Computed values

Crystal & Symmetry & System & Theory & Remark & Result \\
\hline
amorphous TiO$_2$ with 4.1×10¹⁴ OH/cm² & - & MoCl5 adsorbed on a full inhibitor layer of 3-hexyne (bound by hexyne + H* → C6H11*; 2.7 per nm²), less one molecule per cell,, A = 1.46 nm², P = 10 Pa & transition-state theory on rev-vdW-DF2//r2SCAN+rVV10 & not checked against measurements; one patch of a glass that a learned potential made; with estimated vibrations & log10 θ$_{eq}$ of the intact molecule at 400 °C, neglecting reactions -4.3 \\
wurtzite ZnO & P63mc & Co on Zn's site, charge 0, spin 3/2, about C3v symmetry, nucleus: O with 4 Zn at 1.97 to 1.98 Å, 3.22 Å from the atom with the most spin & DD-PBE0 on HSE06 geometries & - & a$_{iso}$(¹⁷O) -0.09 MHz; A$_{dip}$(¹⁷O) (A∥ = A$_{iso}$ + 2A_dip) -0.36 MHz; ¹⁷O quadrupole coupling constant 0.07 MHz; Voronoi atomic spin population ρ 0.002 electrons \\